Computed values

[transition-state theory on RPBE//r2SCAN+rVV10] α-cristobalite SiO₂(101) slab terminated by 4.9 single Si–OH groups per nm² of surface, etch step (*O)SiF(CH3)2 + HF(g) → *OH + SiF2(CH3)2(g) (HF breaking the last Si-O back bond), simulation box with 1.63 nm² in-plane area (remark: r2SCAN+rVV10 missed its lab check on barriers): base-10 logarithm of the reaction rate in s⁻¹ per unoccupied site, starting from the gaseous reactant at 1 Torr and 25 °C = -12.9, base-10 logarithm of the reaction rate in s⁻¹ per unoccupied site, starting from the gaseous reactant at 1 Torr and 250 °C = -6.2, base-10 logarithm of the reaction rate in s⁻¹ per unoccupied site, starting from the gaseous reactant at 1 Torr and 600 °C = -2.6, log10 of the elementary-step rate constant in s⁻¹ from the adsorbed state at T = 25 °C = -5.3
[transition-state theory on HSE06-D3(BJ)//r2SCAN+rVV10] Ge(110), with one F on each top Ge atom, etch step (*Ge)(*GeF)GeF2 + HF(g) → (*Ge)GeF3 + *GeHF (HF breaking the Ge-Ge chain bond; once the site has reacted with 1 F2), 1.36 nm² cell (remark: r2SCAN+rVV10 missed its lab check on barriers): base-10 logarithm of the reaction rate in s⁻¹ per unoccupied site, starting from the gaseous reactant at 1 Torr and 25 °C = -17.6, base-10 logarithm of the reaction rate in s⁻¹ per unoccupied site, starting from the gaseous reactant at 1 Torr and 250 °C = -8.6, base-10 logarithm of the reaction rate in s⁻¹ per unoccupied site, starting from the gaseous reactant at 1 Torr and 600 °C = -3.8, log10 of the elementary-step rate constant in s⁻¹ from the adsorbed state at T = 25 °C = -12.7, log10 of the elementary-step rate constant in s⁻¹ from the adsorbed state at T = 250 °C = -1.7, log10 of the elementary-step rate constant in s⁻¹ from the adsorbed state at T = 600 °C = 4.2